First-principles data

At the DFT-r2SCAN level, La₄O₄SeS₂ (space group No. 38) shows a pressure derivative of the band gap of 13.3 meV/GPa, a calculated derivative of the band gap with respect to ln V of -1.11 eV, a calculated volume deformation potential of the minimum direct band gap of -1.11 eV and a K of 82.9 GPa.